{"compound": "WFeCo₂", "space_group": "#123", "system": "Au_Fe, on 1 of 8 sublattice sites", "method": "LDA", "remark": "doubtful: it includes the strain energy of another functional's geometry", "ΔE_sub [eV]": 1.56}
{"compound": "Cs₂PtCl₄", "space_group": "#123", "system": "Cu_Pt, on 1 of 4 sublattice sites", "method": "r2SCAN", "ΔE_sub [eV]": -0.21}
{"compound": "CdIn₄P₄S", "space_group": "#160", "system": "Al_In (site 4 of 4), on 1 of 16 sublattice sites", "method": "r2SCAN+D3(BJ)-ATM", "ΔE_sub [eV]": -0.63}
{"compound": "Au₃Ag₂Zn₂", "space_group": "#12", "system": "Cu_Zn, on 1 of 8 sublattice sites", "method": "PBEsol", "ΔE_sub [eV]": 0.44}